Computed values

reaction Al(Me-amd)* → Al* + Me-amd* on Al/Ir-terminated IrAl(110), Me-amd: N,N'-dimethylacetamidinate by optB88-vdW//rev-vdW-DF2 (remark: the same calculation in rev-vdW-DF2 missed its lab check; the saddle has no imaginary mode on a rigid slab; DFT didn't follow the whole path) → forward barrier E_a,fwd, referenced to the adsorbed reactant 1.32 eV
the gas-phase reaction BH2(NHtBu) → BH2(NH2) + Me2C=CH2 by PBE0-D3(BJ) (remark: not checked against measurements) → ΔH_298K for the reaction 73.3 kJ/mol, reaction entropy at 298 K and 1 bar 171 J/(mol K)
4H-silicon carbide (space group P6₃mc, No. 186), defect pair of P on the Si site and F on the C site, 4H polytype, charge +1, spin 1/2, on the hexagonal site of Si and the quasi-cubic site of C, about C1 symmetry, nucleus: P with 3 C at 1.84 to 1.87 Å, part of the defect, 3.23 Å from the atom with the most spin by DD-PBE0 on HSE06 geometries (remark: the isotropic part lacks core polarization) → isotropic ³¹P hyperfine coupling constant 599 MHz, ³¹P anisotropic hyperfine coupling constant b (A∥ = a + 2b) 31.7 MHz
amorphous form of InGaZnO₄, O atom (bonded to 2 In, 1 Ga and 1 Zn; 3.60 Å from the defect) at interstitial H (charge -1; as a hydroxyl; nearest metals Zn at 2.2 Å, Ga at 2.2 Å, Ga at 2.6 Å, Zn at 2.8 Å and In at 3.1 Å) by r²SCAN (remark: such values missed their lab check; a learned potential made the glass; metals trap two of the electrons, and in HSE06 such forms are almost never as stable as charge +1; includes a lasting rearrangement of the glass) → C_Q(¹⁷O) 3.19 MHz, EFG asymmetry parameter η 0.31
dissociative splitting of O₂(ads) to 2 O(ads) over Si-terminated CoSi₂ (111) by rev-vdW-DF2 (remark: this method missed its lab check; it probably has a faster way to split; no saddle, as the path falls straight to the products; a reactant or product has no intact minimum) → maximum energy along the proposed reaction path, relative to the gas-phase reactant -2.12 eV
NH₃ adsorbed on the clean TaC(100) surface, adsorbed without dissociation, 0.78/nm² by r²SCAN+rVV10 (remark: this method missed its lab check) → ΔE_ads (negative means binding) -1.24 eV
Ru(dmbd)(CO)3 adsorbed on Ru/Si-terminated CsCl-type RuSi(110), dmbd: 2,3-dimethylbutadiene by rev-vdW-DF2 → ΔZPE of adsorption -0.03 eV, total net Bader charge summed over the adsorbate atoms 0.05 e, change in work function due to adsorption of one adsorbate per 1.7 nm² -0.39 eV, highest harmonic wavenumber of the adsorbate 3094 cm-1
Rh(PF₃)₄_ads on rhodium (111) by r²SCAN+rVV10//rev-vdW-DF2 (remark: the same calculation in rev-vdW-DF2 missed its lab check; some starts fell apart, so it may be short-lived; the slab's lower magnetic state isn't used) → reaction energy to form it from solid rhodium and gaseous HF, PH₃ and H₂ -11.23 eV
Zr₃Al₂ (space group P4₂/mnm, No. 136) by rev-vdW-DF2 → heat of formation at 298 K from harmonic phonons -0.398 eV/atom
sphalerite-structure ZnO:Be (4.17 at.% of cations), relaxed lattice parameters and positions (zero stress), one Zn₄₆Be₂O₄₈ SQS, no configurational averaging by r²SCAN+rVV10 (remark: not checked against measurements) → energy referenced to the wurtzite polymorph 15.6 meV per formula unit
pristine Ru(0001), reaction HfCp(NMe2)3 → C11H22HfN3* + H* (by C-H scission; HfCp(NMe2)3 = (cyclopentadienyl)tris(dimethylamido)hafnium) at a full inhibitor layer of hexanethiol (bound by HexSH → C6H13S* + ½ H2; 5.7 per nm²), at a gas pressure of 10 Pa, in a 1.57 nm² simulation cell by transition-state theory on r²SCAN+rVV10 (remark: not checked against measurements; from a constrained structure, not a true saddle; the inhibitors move aside, over an unknown barrier; with estimated vibrations) → Arrhenius activation energy of the surface reaction starting from the adsorbed state at 250 °C 7.10 eV, log10 of the attempt frequency for reaction from the adsorbed state in s⁻¹ at 250 °C 8.4, base-10 logarithm of the unimolecular rate constant from the adsorbed state in s⁻¹ at 250 °C -60.0, log10 of the reaction probability per impingement at T = 250 °C -75.7
oxygen vacancy in amorphous mixed Ga–Zn oxide, metal ratio Ga:Zn = 1:1, S2 (162-atom structural model) by HSE (remark: a learned potential made the glass; not checked against measurements; corrected for the glass's own relaxation) → effective long-range hopping barrier with the deepest site as energy zero, charge +2 1.82 eV
CH3CCH adsorbed on N/Ti-terminated TiN(100) by optB88-vdW//rev-vdW-DF2 (remark: the same calculation in rev-vdW-DF2 missed its lab check on binding energies) → harmonic Gibbs free energy of adsorption at 10 Pa and 200 °C 0.68 eV, harmonic Gibbs free energy of adsorption at 10 Pa and 300 °C 0.94 eV, harmonic Gibbs free energy of adsorption at 10 Pa and 400 °C 1.20 eV
substrate-free Hf₀.₅Zr₀.₅O₂ film with a thickness of 5 cation layers, cut parallel to the (111) plane of the polar Pca21 crystal, polar axis c, Hf and Zr in alternate planes, with 1 × (O²⁻ added on the positive face and O²⁻ taken off on the negative face) per 45 Å² cell by one-shot HSE06 on r²SCAN+rVV10 orbitals and geometries (remark: not checked against measurements) → bulk energy of the parent phase with respect to monoclinic P21/c bulk 66.1 meV per cation
baddeleyite-type hafnium oxide, Cu interstitial defect, charge 0, spin 1/2, about C1 symmetry, nucleus: O with 4 Hf at 2.09 to 2.30 Å and 1 Cu at 2.20 Å, 2.2 Å from the atom with the most spin by DD-PBE0 on HSE06 geometries (remark: this charge is never the stable one) → ¹⁷O isotropic hyperfine coupling constant -52.2 MHz, electron–nuclear dipolar coupling constant T for ¹⁷O (A∥ = A_iso + 2T) -10.6 MHz, ¹⁷O NQCC 1.30 MHz, Voronoi spin population of the atom 0.076 electrons
near-interface Si dangling bond with two C and one N back-bonds at nitrided SiO₂ on 4H-SiC(112̄0), 0.6 Å into the 4H-SiC from interface 2, total charge 0, reaction: Si-H + H2O → Si-OH + H2 by r²SCAN + harmonic transition-state theory (remark: one path at one site in one model; an end point may not be fully relaxed; only H's modes are counted; no tunnelling; not checked against measurements) → hydrogen/deuterium rate ratio of the forward reaction at 125 °C 4.2, hydrogen/deuterium rate ratio of the forward reaction at 400 °C 2.6, reverse-rate isotope ratio, H over D, at T = 125 °C 1.4, reverse-rate isotope ratio, H over D, at T = 400 °C 1.7